Computed values

At the r2SCAN meta-GGA level, Zr₃Pb₂C₂ (R-3m) shows a formation energy of -0.7 eV/atom. At the r2SCAN meta-GGA level, Ac₂AsN (P2₁/m) shows a formation energy of -1.5 eV/atom. At the r²SCAN+rVV10 level, Cs₂AgYF₆ (Fm-3m) shows a formation energy of -3.3 eV/atom. At the r2SCAN meta-GGA level, Ru₃IrTe₈ (P2/m) shows a formation energy of -0.4 eV/atom. At the r²SCAN+rVV10 level, BiAlS₃ (Ama2) shows a formation energy of -0.8 eV/atom. According to r2SCAN meta-GGA, Mn6Fe4Ge5Si (P1) has a formation energy of -0.2 eV/atom. According to r2SCAN meta-GGA, Nb3Al3C (Fd-3m) has a formation energy of -0.5 eV/atom. According to r2SCAN meta-GGA, Li3In3Ga2Nb4O8 (P3) has a formation energy of -2.0 eV/atom. At the HSEsol level, LaBi₁₀CuTa₄O₂₈ (P1) shows a formation energy of -1.9 eV/atom. According to r2SCAN meta-GGA, Na2TaW5N8 (P63/mmc) has a formation energy of -0.7 eV/atom. According to r2SCAN meta-GGA, KHfAsSe (R3m) has a formation energy of -1.3 eV/atom. According to r²SCAN+rVV10, Sr3O2(OH)2 (R-3m) has a formation energy of -2.4 eV/atom. At the r²SCAN+rVV10 level, Li₂Ga₂Ge₂Si₈Se₃ (P-3m1) shows a formation energy of -0.4 eV/atom. At the r2SCAN meta-GGA level, Co₃Ge₂As (Pnma) shows a formation energy of -0.1 eV/atom. According to r2SCAN meta-GGA, Lu₆Y₆Ni₂CuGa₃Ge₆ (P2₁/m) has a formation energy of -0.8 eV/atom. According to DFT (PBEsol), Hf₃Zr₄Pd₄ (P4/nmm) has a formation energy of -0.5 eV/atom.